Computed values

Calculations on V substituting for Mo (6-fold site) in WMo9Ge6 (space group C2) (1 in 18) with r2SCAN meta-GGA yield a cell length a of 11.01 Å, a lattice parameter b of 9.829 Å, a c of 4.953 Å, a ⟨d⟩ from the doped site to its 6 NNs of 2.543 Å and a volume change per atom of -0.640 %.
With HSE06 hybrid DFT, we obtain for a (100)-oriented surface of Fe7Si (space group I4/mmm) (5.9 Å film) an electron work function of 4.8 eV.
Calculations on SnMgNa2Se4 (space group I-4) with HSE06 hybrid DFT yield a theoretical VBM–CBM gap of 2.7 eV.
Calculations on Ga3Al5Sb8 (space group R3m) with r2SCAN meta-GGA yield a theoretical widest band gap in the vicinity of the Fermi level of 0.879 eV and a theoretical E_gap (HOMO-LUMO) of 0.879 eV.
With HSEsol, we obtain for Bi substituting for Te (site 2 of 3) in Cd2Zn2SeTe3 (space group P3m1) (1 in 12) a theoretical E_gap (HOMO-LUMO) of 0.000 eV.
Calculations on Ru2GeSi (space group Fm-3m) with DFT (PBEsol) yield a volume of 13 Å3/atom.
Calculations on a two-dimensional structure of Sn3TiS8 (space group P2/m) (1 layer) with N12-SX yield an IP of 7.0 eV.
Calculations on the (100) surface of CeTeCl (space group P4/nmm) (4.4 Å film) with DFT (PBEsol) yield a largest atomic spin magnetic moment of 0.991 μB.
Calculations on GaCoRhFe (space group F-43m) with SevenNet-0 (machine-learned potential) yield a lowest ω_opt(Γ) (< 0 if imaginary) of 132.6 cm-1.
Calculations on a (001)-oriented surface of scheelite-type ZnSrF4 (11.6 Å film) with HSE06 hybrid DFT yield a theoretical VBM–CBM gap of 7.2 eV.
With PBEsol+U, we obtain for a neutral Zn-on-In antisite in YInZnS3 (space group Cmcm) (36-atom cell) a net magnetic moment of the simulation cell (spin only) of 0.997 μB and a largest atomic spin magnetic moment of 0.311 μB.
With DFT (PBEsol), we obtain for a germanium-on-silicon substitution (GeSi) in Ni2MgSi2 (space group I4/mmm) (1 in 10) a density of states within about 0.4 eV of the Fermi energy of 0.482 states/eV per atom.
With rVV10, we obtain for neutral interstitial sulfur (S_{i}) in cobalt(II) fluorosulfate (CoS2O6F2) (space group P-3) (33-atom cell) a net magnetic moment of the simulation cell (spin only) of 9 μB and a largest atomic spin magnetic moment of 2.589 μB.
With HISS, we obtain for a zinc-on-palladium substitution (ZnPd) (site 2 of 5) in GaPd14Mn (space group P4/mmm) (1 in 28) (remark: doubtful) a net magnetic moment of the simulation cell (spin only) of 15.87 μB.
Experimentally, bulk Tl3Y (L1_2, Pm-3m) has a band gap of 0 eV (a metal, no gap). Calculations on a (111)-oriented surface of AuCu3-type Tl3Y (space group Pm-3m) (10.8 Å film) with DFT (PBEsol) yield a theoretical VBM–CBM gap of 0.0 eV.
Calculations on GaIn7AsSb7 (space group P1) with r2SCAN meta-GGA yield a theoretical E_gap (HOMO-LUMO) of 0.000 eV.